Calculated properties

a-InGaZnO₄, O atom (bonded to 2 Ga and 1 Zn; 3.70 Å from the defect) at interstitial H (charge -1; as a hydroxyl; nearest metals Ga at 2.5 Å, Ga at 2.7 Å, In at 2.8 Å, Ga at 3.2 Å and Zn at 3.2 Å) by r²SCAN (remark: such values missed their lab check; a learned potential made the glass; it may ionize in a larger cell; metals trap two of the electrons, and in HSE06 such forms are almost never as stable as charge +1; includes a lasting rearrangement of the glass) => ¹⁷O C_Q 4.26 MHz, asymmetry parameter of the nuclear quadrupole interaction 0.77